| crystal | space group | system | theory | remark | result |
|---|---|---|---|---|---|
| polar orthorhombic (Pca21) HfO2 with Sn on 3.12% of the cation sites and uncompensated vacancies on 1.56% of the O sites | - | stress-free, one quasi-random Hf31SnO63 cell, uniform polarization reversal through the tetragonal structure | GGA-PBEsol | not checked against measurements | ΔEsw (switching barrier) 71.3 meV per formula unit; E_reversed − E_initial (dopants fixed in place) 28.3 meV per formula unit; switched charge density along c divided by two (Ps) 50.1 μC/cm² |
| isolated neutral O–Zr diatomic system | - | unrestricted formalism, lowest electronic state obtained | scalar-relativistic r2SCAN | - | Nα − Nβ at R = 0.15 Å 0.00; Nα − Nβ at R = 0.2 Å 0.00; Nα − Nβ at R = 0.25 Å 2; Nα − Nβ at R = 0.3 Å 2; Nα − Nβ at R = 0.35 Å 2; Nα − Nβ at R = 0.4 Å 2 |
| second intermediate in the aqueous cleavage of the Si-Si bond of Si(OSiH3)3-SiH3 (a cluster model of silicon under its native oxide) by HF | - | 3 further explicit waters, etchant at 1 mol/L, associative path; at this point: with the bond broken and a new group on the center | B3LYP-D4/C-PCM | - | length of the Si–Si bond to the leaving group 3.757 Å; Si–F distance to the incoming group 1.612 Å; angle between the newly bound group and the leaving group at the reaction center 177 ° |
| (0001)-oriented 4H-SiC with all top-layer Si atoms capped 1:1 by H | - | Hf atom (in C6H18HfN3; bonded to 3 N, and to Si of the surface) of the adsorbed product of the step Si-H* + Hf(NMe2)4 → Si-Hf(NMe2)3* + HNMe2, 1.02 nm⁻² coverage | r2SCAN ΔSCF on r2SCAN+rVV10 geometries | not checked against measurements; the product may have lower forms; less sure for a transition metal in a compound | ΔBE(Hf 4f7/2) vs. Hf bound to 4 N in Hf(NMe2)4(g) 0.42 eV; initial-state part of the Hf 4f7/2 shift (relative to Hf bonded to 4 N in gaseous Hf(NMe2)4) 1.64 eV; final-state (screening) part of the Hf 4f7/2 shift (relative to Hf bonded to 4 N in gaseous Hf(NMe2)4) -1.22 eV |
| amorphous phase of InGaZnO4 (270 K/ps quench) | - | Ga atom (bonded to 4 O; 3.68 Å from the defect) at an O vacancy holding one H (charge +1; as H on metal; the missing O was bonded to 1 Ga and 3 Zn; nearest metals Ga at 1.8 Å, Zn at 2.1 Å, Zn at 2.3 Å, Zn at 2.8 Å and Zn at 2.9 Å) | HSE06 on r2SCAN geometries | such values missed their lab check; a learned potential made the glass | ⁷¹Ga NMR quadrupolar coupling parameter C_Q -14.3 MHz |
| In-Ga-Zn oxide (amorphous, 10:1:1 metal atomic ratio) | - | In atom (bonded to 5 O; 3.42 Å from the defect) at interstitial H (charge -1; as a hydroxyl; nearest metals Zn at 2.5 Å, In at 2.6 Å, In at 2.7 Å, In at 3.4 Å and In at 3.6 Å) | r2SCAN meta-GGA | such values missed their lab check, which had only other elements; a learned potential made the glass; it may ionize in a larger cell; metals trap two of the electrons, and in HSE06 such forms are almost never as stable as charge +1; includes a lasting rearrangement of the glass; the sign means little, as η is near 1 | nuclear quadrupole interaction constant C_Q(¹¹⁵In) 260 MHz; quadrupolar asymmetry 0.96 |
| H2* + Cl* → HCl* + H* on the mixed cobalt–silicon-terminated (110) surface of CoSi2 | - | - | harmonic transition-state theory on rev-vdW-DF2 | this method missed its lab check on barriers | log10 of the forward rate constant in site⁻¹ s⁻¹ at 200 °C and unit coverages 1.2; log10 of the forward rate constant in site⁻¹ s⁻¹ at 300 °C and unit coverages 3.2; log10 of the forward rate constant in site⁻¹ s⁻¹ at 400 °C and unit coverages 4.6; log10 of the reverse rate constant in s⁻¹ at 300 °C, per site at unit coverages 10.4 |
| the gas-phase reaction RuCp2 + NH3 → RuCp(NH2) + CpH | - | - | transition-state theory on CCSD(T)//PBE0-D3(BJ) | not checked against measurements; the saddle lies below the separated products; the barrier from the reactants' complex may be much higher | common logarithm of the pseudo-unimolecular rate constant in s⁻¹ at 200 °C with the co-reactant at 100 Pa -23.8; common logarithm of the pseudo-unimolecular rate constant in s⁻¹ at 300 °C with the co-reactant at 100 Pa -18.0; common logarithm of the pseudo-unimolecular rate constant in s⁻¹ at 400 °C with the co-reactant at 100 Pa -14.8 |
| amorphous silicon nitride with excess silicon and 13 at.% incorporated H (SiN:H, simulated as Si52N56H16) | - | reaction Si-Si + H2O → Si-OH + H-Si of one molecule with one Si-Si bond, at one 2.26 Å bond picked for a low transition state, with the attacked Si bonded to 3 N and 1 Si, and the leaving Si to 3 N and 1 Si at angles of 96°, 109° and 122° to the bond, at the transition state | r2SCAN+rVV10 | the glass is a bond-switching model; the highest of 2 saddles | partial-Hessian imaginary frequency (remaining host atoms fixed) 1322 cm-1; separation between the attacked Si and the departing Si 2.79 Å; d(Si–O) between the attacked atom and the O from the molecule 1.66 Å; interatomic distance between the reacting molecule's O and the migrating H 3.19 Å; interatomic distance between the departing Si and the migrating H 1.94 Å |
| beta-Si3N4 | P63/m | H on N's site, 2c (on the threefold axis) N site, charge +2 | r2SCAN meta-GGA | rough, as a distortion around the defect is nearly unstable | on-site force constant of H along the softest direction 3.0 eV/Å²; intermediate principal on-site spring constant k_mid of hydrogen 4.5 eV/Å²; maximum principal value of the onsite force-constant tensor Φii of the hydrogen atom 4.7 eV/Å² |
| CHCHC(ads) on O-precovered Rh(111) with an O areal density of 7.9 × 10^14 cm⁻² | - | cell cross-section 1.01 nm^2 | rev-vdW-DF2 | the layer rearranges into a higher form than its reference, and a lower one may exist; the search may have missed a lower arrangement of the layer | total net Bader charge summed over the adsorbate atoms -0.32 e; work function shift upon adsorption -0.64 eV; top harmonic vibrational frequency of the adsorbed species 3035 cm-1 |
| 4H-SiC (space group P6₃mc) with 0.781% of the Si atoms replaced by Sb (3.8×10²⁰ cm⁻³) | - | periodic array of neutral dopants, site beside 4 C (hexagonal), at the undoped r2SCAN lattice, a competing form, moved to the site beside 4 C (quasi-cubic), site symmetry 3m | r2SCAN meta-GGA | not checked against measurements | total energy relative to the favored structure with 3m site symmetry 0.02 eV; average distance from Sb to its nearest neighbors 2.059 Å; length of the shortest bond to antimony 2.058 Å; longest Sb nearest-neighbor bond length 2.063 Å; distance of Sb from the ideal lattice position 0.01 Å |